DFT results

Ba3SrTaNbO9 (P3m1), +2% biaxial strain in the (0001) plane by MACE-MPA-0 (machine-learned potential) => cell volume per atom 16.5 A^3/atom
Ta4RhIn (I422) by SOGGA11 => cell volume per atom 18.7 A^3/atom
ScMn3Au12 intermetallic (P4/mmm) by DFT-PBEsol (remark: not the ground state) => cell volume per atom 16.8 A^3/atom
Sc2ZrNiCu2Ga3 (Cm) by DFT-PBEsol => cell volume per atom 15.6 A^3/atom